{"compound": "SnAgBaNaS₄", "space_group": "I4̄, #82", "system": "neutral barium vacancy, 32-site supercell", "method": "HSE06", "theoretical largest spacing between adjacent energy levels near the Fermi level [eV]": 2.230, "theoretical E_LUMO − E_HOMO [eV]": 0.000}
{"compound": "NiMnAc₂O₆", "space_group": "C2/m, #12", "method": "HSE06", "theoretical largest spacing between adjacent energy levels near the Fermi level [eV]": 2.289, "theoretical E_LUMO − E_HOMO [eV]": 2.289, "largest atomic spin magnetic moment [μB]": 3.093}